DFT results

A random substitutional alloy of CuIn0.367Sc0.633O2 [R-3m] was studied in r2SCAN, where its avg. NN spacing (In–O) equals 2.18 Å and its avg. NN spacing (Sc–O) equals 2.12 Å.

Within r2SCAN, a random substitutional alloy of Mn3Ag0.75Cu0.25N [Pm-3m] is found to have an avg. NN spacing (Mn–Ag) of 2.84 Å and an avg. NN spacing (Mn–Cu) of 2.80 Å.

A random substitutional alloy of RuAl0.5Sc0.5 [Pm-3m] was studied in r2SCAN, where its avg. NN spacing (Ru–Al) equals 2.64 Å and its avg. NN spacing (Ru–Sc) equals 2.71 Å.

A random substitutional alloy of Al3.778Rh0.222C3 [R-3m] was studied in r2SCAN (remark: Its Rh was calculated without spin, though such an ion may have a moment. In our three tests the state with spin was the lower, so these values may be a wrong state's), where its avg. NN spacing (Al–C) equals 2.06 Å and its avg. NN spacing (Rh–C) equals 2.15 Å.

A random substitutional alloy of ZnTe0.889Se0.111 [F-43m] was studied in r²SCAN+rVV10, where its avg. NN spacing (Zn–Te) equals 2.63 Å and its avg. NN spacing (Zn–Se) equals 2.49 Å.

Within r²SCAN+rVV10, a random substitutional alloy of Pb0.857Cd0.143Se [Fm-3m] is found to have an avg. NN spacing (Pb–Se) of 3.06 Å and an avg. NN spacing (Cd–Se) of 2.90 Å.

Within r2SCAN, a random substitutional alloy of ScNb0.5Ta0.5O4 [P2/c] is found to have an avg. NN spacing (Nb–O) of 2.01 Å and an avg. NN spacing (Ta–O) of 2.00 Å.

A random substitutional alloy of Nb3TeS3 [P63/m] was studied in r²SCAN+rVV10, where its avg. NN spacing (Nb–Te) equals 2.81 Å and its avg. NN spacing (Nb–S) equals 2.56 Å.

A random alloy of Lu1.5In0.5Si2O7 [C2/m] was studied in r2SCAN, where its avg. NN spacing (Lu–O) equals 2.22 Å and its avg. NN spacing (In–O) equals 2.19 Å.

A random alloy of BaSi0.25Ge0.75O3 [P212121] was studied in r2SCAN, where its avg. NN spacing (Si–O) equals 1.64 Å and its avg. NN spacing (Ge–O) equals 1.76 Å.

Within r²SCAN+rVV10, a random substitutional alloy of BaAgP0.233Sb0.767 [P63/mmc] is found to have an avg. NN spacing (Ag–P) of 2.60 Å and an avg. NN spacing (Ag–Sb) of 2.80 Å.

A random substitutional alloy of TaIr0.75Co2.25 [Pm-3m] was studied in r2SCAN, where its avg. NN spacing (Ta–Ir) equals 2.66 Å, its avg. NN spacing (Ta–Co) equals 2.62 Å, its average Ir–Ir nearest-neighbor distance equals 2.70 Å, its avg. NN spacing (Ir–Co) equals 2.64 Å and its average Co–Co nearest-neighbor distance equals 2.61 Å.

A random alloy of Ag0.75Cu1.25CdGeS4 [Pmn21] was studied in r2SCAN, where its avg. NN spacing (Ag–S) equals 2.52 Å and its avg. NN spacing (Cu–S) equals 2.31 Å.

A random substitutional alloy of La0.375Sc0.625VO4 [I41/amd] was studied in r2SCAN, where its avg. NN spacing (La–O) equals 2.47 Å and its avg. NN spacing (Sc–O) equals 2.29 Å.

A random substitutional alloy of Zr5Pt2.25Ir0.75 [P63/mcm] was studied in r2SCAN, where its avg. NN spacing (Zr–Pt) equals 2.91 Å, its avg. NN spacing (Zr–Ir) equals 2.88 Å, its average Pt–Pt nearest-neighbor distance equals 3.20 Å, its avg. NN spacing (Pt–Ir) equals 3.38 Å and its average Ir–Ir nearest-neighbor distance equals 3.14 Å.

A random substitutional alloy of Ni0.5Zn0.5Pt [P4/mmm] was studied in r2SCAN, where its average Ni–Ni nearest-neighbor distance equals 2.75 Å, its avg. NN spacing (Ni–Zn) equals 2.77 Å, its avg. NN spacing (Ni–Pt) equals 2.64 Å, its average Zn–Zn nearest-neighbor distance equals 2.83 Å and its avg. NN spacing (Zn–Pt) equals 2.65 Å.

A random substitutional alloy of Gd0.125Ca0.875TiO3 [Pnma] was studied in r²SCAN+U, where its avg. NN spacing (Gd–O) equals 2.46 Å and its avg. NN spacing (Ca–O) equals 2.50 Å.

Within r²SCAN+rVV10, a random alloy of NbSe0.5S1.5 [P63/mmc] is found to have an avg. NN spacing (Nb–Se) of 2.61 Å and an avg. NN spacing (Nb–S) of 2.48 Å.

Within r2SCAN, a random alloy of Si2.625Fe0.375N4 [P63/m] is found to have an avg. NN spacing (Si–N) of 1.74 Å and an avg. NN spacing (Fe–N) of 1.84 Å.

A random substitutional alloy of In0.633Ga0.367N [P63mc] was studied in r2SCAN, where its avg. NN spacing (In–N) equals 2.15 Å and its avg. NN spacing (Ga–N) equals 1.98 Å.

A random substitutional alloy of AgAlS1.5Se0.5 [I-42d] was studied in r2SCAN, where its avg. NN spacing (Ag–S) equals 2.57 Å, its avg. NN spacing (Ag–Se) equals 2.67 Å, its avg. NN spacing (Al–S) equals 2.26 Å and its avg. NN spacing (Al–Se) equals 2.38 Å.

Within r²SCAN+rVV10, a random alloy of W0.949Te0.051S2 [R3m] (remark: The semilocal gap was 0.05 eV narrower at other k-points than at the end members' valleys, so the gap is too wide by about that) is found to have an avg. NN spacing (W–S) of 2.41 Å and an avg. NN spacing (Te–S) of 2.63 Å.

Within r2SCAN, a random substitutional alloy of Lu0.9Bi0.1VO4 [I41/a] is found to have an avg. NN spacing (Lu–O) of 2.32 Å and an avg. NN spacing (Bi–O) of 2.42 Å.

A random substitutional alloy of Ir0.254Pt0.746 [Fm-3m] was studied in r2SCAN, where its average Ir–Ir nearest-neighbor distance equals 2.73 Å, its avg. NN spacing (Ir–Pt) equals 2.76 Å and its average Pt–Pt nearest-neighbor distance equals 2.78 Å.